At the DFT (PBEsol) level, WPd3Cu2 (space group P4/mmm) (remark: without LO-TO splitting) shows a top optical phonon of 239 cm⁻¹. According to DFT (PBEsol), the neutral Sr vacancy (9-fold site) in tetragonal Sr2As (space group I4/mmm, tetragonal) (30-atom cell) (remark: doubtful: the moment doesn't fit the electron count, so bands are partly filled on this k-mesh) has a net spin moment of the cell of 0.518 μB and a largest spin moment on one atom of 0.017 μB. According to DFT-LDA, substitutional W (site 1 of 2) in ST12 germanium (1 in 48) (remark: doubtful: the moment doesn't fit the electron count, so bands are partly filled on this k-mesh) has a net spin moment of the cell of 1.086 μB and a largest spin moment on one atom of 0.747 μB. At the PBEsol+DMFT level, Zr4NiS8 (space group C2/m) shows a largest lasting moment of a d shell in the paramagnet of 0.462 μB and a largest instantaneous moment of a d shell of 1.055 μB. At the HSE06 hybrid DFT level, the (010) surface of Mg2GeO4 (space group Pbam) (4.5 Å film) shows a surface energy of 1.5 J/m². At the r2SCAN meta-GGA level, a (110) slab of TiNbVIr (about 13 Å thick, with Co for the outermost Ir) shows a work function of 4.3 eV. According to optPBE-vdW, the cubic VMnCoSi (110) surface (space group F-43m, cubic) (7.9 Å film) has a work function of 4.8 eV. According to AM05, the monoclinic CuAu2Te4 (110) surface (space group C2/m, monoclinic) (7.9 Å film) has a surface energy of 0.4 J/m². At the r²SCAN+rVV10 level, trigonal Pt4S3Te5 (space group P3m1, trigonal) shows a density of states within about 0.4 eV of the Fermi level of 0.333 states/eV per atom. At the HSE06 hybrid DFT level, a neutral In vacancy (next to 1 S and 3 Te) in In2Ga2STe5 (space group Cm) (30-atom cell) shows a computed widest gap near the Fermi level of 0.834 eV and a computed gap between filled and empty levels of 0.000 eV. At the SevenNet-0+D3(BJ) (machine-learned potential) level, a P atom occupying a Se lattice site (site 2 of 4) in trigonal In2GaSe2S (space group P3m1, trigonal) (1 in 16) shows a substitution energy of 1.5 eV. At the rev-vdW-DF2 level, tetragonal La2Pt4Al3Sn (space group P-4m2, tetragonal) shows a density of states within about 0.4 eV of the Fermi level of 0.576 states/eV per atom. According to r2SCAN meta-GGA, the monoclinic La3NTeSe (010) surface (space group P21/m, monoclinic) (8.4 Å film) has a work function of 2.8 eV. According to AM05, a Pb atom occupying an In lattice site in hexagonal Ta4InC3 (space group P63/mmc, hexagonal) (25% Pb) has a density of states within about 0.4 eV of the Fermi level of 0.295 states/eV per atom. According to HSE06 hybrid DFT, the neutral Ta vacancy (next to 10 Co, 3 Ni and 3 Ta) in trigonal Ta2MoCo8Ni (space group P3m1, trigonal) (36-atom cell, from the pure elements) (remark: doubtful: it includes the strain energy of another functional's geometry) has a defect formation energy of 2.3 eV. At the HSE06 hybrid DFT level, the monoclinic In3Al2PSb4 (010) surface (space group Cm, monoclinic) (8.8 Å film) shows an electron affinity of 3.7 eV. At the DFT (PBEsol) level, a Zn atom occupying a Pt lattice site (site 3 of 5) in tetragonal Mg3Pt12Bi (space group P4/mmm, tetragonal) (1 in 24) shows a substitution energy of -0.5 eV. According to DFT (PBEsol), the tetragonal Mg5Se4Te (100) surface (space group I-4m2, tetragonal) (4.3 Å film) has an electron affinity of 3.3 eV. According to SevenNet-0 (machine-learned potential), tetragonal V4CrMn3 (space group P4/mmm, tetragonal) has a lowest optical phonon at the zone centre (negative if imaginary) of -37.81 cm⁻¹. According to HSE06 hybrid DFT, the (010) surface of BaWN3 (space group C2/m) (3.9 Å film) has a mean distance to the nearest neighbour of 1.855 Å, a distance between the film's outermost nuclei of 2.609 Å and a shortest distance between two atoms of 1.303 Å. According to r2SCAN meta-GGA, tetragonal Hf3NbAg4Ge8 (space group I4mm, tetragonal) has a density of states within about 0.4 eV of the Fermi level of 0.294 states/eV per atom and an energy of mixing from HfAgGe2 and NbAgGe2 in the P4/nmm structure of -3.697 meV/atom. At the BEEF-vdW level, a Sn atom occupying a S lattice site in stannite-type CZGeS (6.25% Sn) shows a computed gap between filled and empty levels of 0.000 eV. At the r2SCAN meta-GGA level, orthorhombic MnFe2Ni4Ga (space group Amm2, orthorhombic) shows a density of states within about 0.4 eV of the Fermi level of 0.646 states/eV per atom, a spin polarisation near the Fermi level of -48.28 %, a shear modulus (Hill average) of 44.58 GPa, a Young's modulus (Hill average) of 122.8 GPa, a highest zone-centre vibration of the computed cell of 301.6 cm⁻¹ and a largest spin moment on one atom of 3.747 μB. At the r2SCAN meta-GGA level, a neutral Al vacancy (site 1 of 3) in Co4PtAl5 (space group P4/mmm) (40-atom cell, from the pure elements) shows a defect formation energy of 3.7 eV.